DFT results

MnTiTe$_4$ (P$\bar{3}$m1, #164), under 1.5 GPa / r2SCAN / D(E) averaged from about 0.2 eV below to about 0.2 eV above E$_F$ 0.497 states/eV per atom / near-E$_F$ spin polarization 49.75 % / highest spin magnetic moment among all atomic sites 3.564 Bohr magnetons
Cu$_4$AuZr (F$\bar{4}$3m, #216), biaxially strained by +1.6% in the (111) plane / LDA / D(E) averaged from about 0.2 eV below to about 0.2 eV above E$_F$ 0.555 states/eV per atom
3R-NbSe$_2$ (R3m, #160), -0.5% strain applied along the [11$\bar{2}$0] axis / optB88-vdW / D(E) averaged from about 0.2 eV below to about 0.2 eV above E$_F$ 0.982 states/eV per atom / average Fermi velocity 2.200 10⁵ m/s / strain energy 0.190 meV per atom / tension-positive uniaxial stress -0.609 GPa
AlPd$_6$Ta (P4/mmm, #123) / TM / D(E) averaged from about 0.2 eV below to about 0.2 eV above E$_F$ 0.138 states/eV per atom
TaSi4GeC4 (Cm) / GFN1-xTB (tight binding) / D(E) averaged from about 0.2 eV below to about 0.2 eV above E$_F$ 0.262 states/eV per atom
RhCo3Zn4 (P4/mmm), on the lattice of RhPt3Zn4 / HSE06 (remark: doubtful: the cell isn't fully relaxed) / D(E) averaged from about 0.2 eV below to about 0.2 eV above E$_F$ 0.341 states/eV per atom / near-E$_F$ spin polarization -13.84 % / highest spin magnetic moment among all atomic sites 1.918 Bohr magnetons
TiCu2 (P6/mmm), on the lattice of TiAg2 / LDA / D(E) averaged from about 0.2 eV below to about 0.2 eV above E$_F$ 0.939 states/eV per atom / average Fermi velocity 3.398 10⁵ m/s
AgFrF$_5$ (C2/m, #12), biaxially strained by +2% in the (010) plane, cell otherwise fixed / r²SCAN+SOC / D(E) averaged from about 0.2 eV below to about 0.2 eV above E$_F$ 0.075 states/eV per atom
Ru$_2$La$_2$GeSi (P4mm, #99), under 8 GPa / PBEsol / D(E) averaged from about 0.2 eV below to about 0.2 eV above E$_F$ 0.756 states/eV per atom
WNb$_4$CN$_4$ (P$\bar{6}$m2, #187) / HSE12s+SOC / D(E) averaged from about 0.2 eV below to about 0.2 eV above E$_F$ 0.204 states/eV per atom
In$_4$NAs$_3$ (Amm2, #38), in the unit cell of In$_4$NP$_3$ / LDA / D(E) averaged from about 0.2 eV below to about 0.2 eV above E$_F$ 0.153 states/eV per atom
SnCu$_2$Mg$_4$Ge (P$\bar{6}$m2, #187) / HSE12 / D(E) averaged from about 0.2 eV below to about 0.2 eV above E$_F$ 0.259 states/eV per atom
Pt$_2$Mo (Immm, #71), biaxially strained by +1.6% in the (100) plane / HSE06 / D(E) averaged from about 0.2 eV below to about 0.2 eV above E$_F$ 0.496 states/eV per atom / average Fermi velocity 6.428 10⁵ m/s / strain energy 13.95 meV per atom / mean in-plane normal stress in the tension-positive convention 9.255 GPa
InV$_4$GeN$_2$ (P$\bar{6}$m2, #187) / PBEsol / D(E) averaged from about 0.2 eV below to about 0.2 eV above E$_F$ 0.827 states/eV per atom / Hill shear modulus 93.69 GPa / modulus of elasticity (Hill average) 241.0 GPa / C11 290.6 GPa / C12 131.0 GPa / C13 136.2 GPa
PtNb (Amm2, #38), under uniaxial strain of +1% in the [001] direction, other dimensions fixed / r2SCAN / D(E) averaged from about 0.2 eV below to about 0.2 eV above E$_F$ 0.849 states/eV per atom
AuO (P4$_2$/mmc, #131) / r²SCAN+D4 / D(E) averaged from about 0.2 eV below to about 0.2 eV above E$_F$ 0.354 states/eV per atom / average Fermi velocity 4.301 10⁵ m/s